First-principles data

| compound | symmetry | case | functional | remark | isotropic ¹³C hyperfine coupling a [MHz] | axial ¹³C hyperfine coupling b (A∥ = a + 2b) [MHz] |
|---|---|---|---|---|---|---|
| 4H-silicon carbide | P6₃mc | P substituting for C adjacent to the O interstitial, 4H polytype, charge 0, spin 1/2, on the quasi-cubic site of C, about C1 symmetry, nucleus: C with 4 Si at 1.84 to 1.89 Å, 1.87 Å from the atom with the most spin | HSE06 | this charge is never the stable one; probably depends on the cell's size; sensitive to the k-mesh; rough, as it's sensitive to the k-mesh | 55.2 | 0.75 |
| cubic diamond (carbon) | - | substitutional Al adjacent to substitutional O, charge -2, spin 1/2, about C1 symmetry, nucleus: C with 1 O at 1.29 Å and 3 C at 1.50 to 1.53 Å, 3.0 Å from the atom with the most spin | r2SCAN on HSE06 geometries | in a test radical the isotropic part was over 25% off the all-electron value | 29.4 | 4.62 |